Computed values

When the reaction TiBr4(g) + 8 SiH2I2(g) → TiSi2(s) + 4 SiI4(g) + 2 SiBr2(g) + 8 H2(g), per TiBr4 consumed is calculated with CCSD(T) with measured sublimation enthalpies and rev-vdW-DF2's formation energy of the solid, the enthalpy of reaction at 298 K is 2.20 eV.
We ran CCSD(T) with measured sublimation enthalpies on the reaction 1/2 [Cu(Me-amd)]2(g) + Zn(C2H5)2(g) → Cu(s) + Zn(Me-amd)(C2H5)(g) + 1/2 C2H4(g) + 1/2 C2H6(g) (Me-amd: N,N'-dimethylacetamidinate) and found that its enthalpy of reaction at 298 K is -0.58 eV.
We ran ωB97M(2) with measured sublimation enthalpies and rev-vdW-DF2's formation energy of the solid on the reaction Co(iPr-amd)2(g) + 2 SiH3CH3(g) → CoSi2(s) + 2 CH3CH(CH3)NCCH2(g) + 2 CH3CN(g) + 2 C2H4(g) + 7 H2(g) (iPr-amd: N,N'-diisopropylacetamidinate) (remark: the same calculation in ωB97M-V missed its lab check) and found that its enthalpy of reaction at 298 K is 6.21 eV.
We ran ωB97M-V with measured sublimation enthalpies and rev-vdW-DF2's formation energy of the solid on the reaction MoH2Cp2(g) + 2 SiH4(g) → MoSi2(s) + 10/3 CH3CCH(g) + 10/3 H2(g) (remark: this method missed its lab check) and found that its enthalpy of reaction at 298 K is 1.65 eV.
We ran ωB97M-V with measured sublimation enthalpies on the reaction Rh(hfac)(CO)2(g) + 7/8 O2(g) → Rh(s) + 5/4 CF4(g) + 23/4 CO(g) + HF(g) (hfac: hexafluoroacetylacetonate) (remark: this method missed its lab check) and found that its enthalpy of reaction at 298 K is -2.26 eV.
When the reaction Ir(MeCp)(cod)(g) + 9/2 CH3CH(CH3)OH(g) → Ir(s) + 9/2 CH3C(CH2)OH(g) + 7 C2H4(g) (cod: 1,5-cyclooctadiene) is calculated with ωB97M(2) with measured sublimation enthalpies (remark: the same calculation in ωB97M-V missed its lab check), the enthalpy of reaction at 298 K is 8.02 eV.
We ran ωB97M-V with measured sublimation enthalpies on the reaction Ru(dmbd)(CO)3(g) + 12 H2O(g) → Ru(s) + 6 CO2(g) + 3 CO(g) + 17 H2(g) (dmbd: 2,3-dimethylbutadiene) (remark: this method missed its lab check) and found that its enthalpy of reaction at 298 K is 6.90 eV.
We ran ωB97M(2) with measured sublimation enthalpies on the reaction of W(CH3)6 gas with 6 HCOOH gas to form solid tungsten, 12 CO(g) and 15 H2(g) (remark: the same calculation in ωB97M-V missed its lab check) and found that its enthalpy of reaction at 298 K is 7.73 eV.